Calculated properties

1. Na2Ag2Al (space group Immm, #71): PET-OMAD-S (machine-learned potential) frequency of the lowest Γ-point optical mode (negative values denote imaginary frequencies) 63.42 cm^-1
2. L21 MnFe2Ga (space group Fm-3m, #225): PET-OMat-S (machine-learned potential) (remark: not the ground state) frequency of the lowest Γ-point optical mode (negative values denote imaginary frequencies) 208.9 cm^-1
3. Ag2PbS3 (space group Cmc2_1, #36): SevenNet-0 (machine-learned potential) frequency of the lowest Γ-point optical mode (negative values denote imaginary frequencies) 16.34 cm^-1
4. TiSnPtSe6 (space group P3m1, #156): rVV10 frequency of the lowest Γ-point optical mode (negative values denote imaginary frequencies) 21.36 cm^-1